| formula | space group | system | theory | result |
|---|---|---|---|---|
| MgNi4Zn | F-43m | - | DFT-HSE06 | density of states within about 0.4 eV of the Fermi level 0.630 states/eV per atom |
| RuNi4Al5 | C2/m | (110) surface, 7.7 Å film | r2SCAN+rVV10 | work function 4.68 eV |
| Hf2TiVTe8 | C2/m | - | r2SCAN+D3(BJ) | density of states within about 0.4 eV of the Fermi level 0.368 states/eV per atom; spin polarisation near the Fermi level 40.04 %; largest spin moment on one atom 1.781 μB |
| monoclinic Ga2Al2P3As | Pm | neutral gallium on the aluminum site (Ga_Al) (next to 2 As and 2 P), 32-atom supercell, elemental reference states | SevenNet-l3i5+D3(BJ) (machine-learned potential) | formation energy 0.32 eV |